| Compound | Symmetry | System | Functional | Surface energy [J m-2] |
|---|---|---|---|---|
| InB3N4 | P3m1 | (11-20) facet, 4.1 Å slab | r2SCAN | 0.19 |